Calculated properties

formula & space group & system & functional & remark & substitutional energy [eV] \\
\hline
Au3In3Sb & R-3 & Cd substituting for In, 1 in 12 & HSE06 & doubtful: it includes the strain energy of another functional's geometry & 0.03 \\
ordered Y3In0.75Al0.25 & P4/mmm, #123 & Sn atom occupying an In lattice site (site 2 of 2), substitution level 1/6 & r²SCAN & - & -0.47 \\
Ni3Ga7 & Im-3m & Pt substituting for Ni, 1 in 12 & r2SCAN+rVV10 & - & -0.70 \\
La3NTe3 & C2/m & P substituting for N, 1 in 4 & r2SCAN+D3(BJ)-ATM & - & 2.22 \\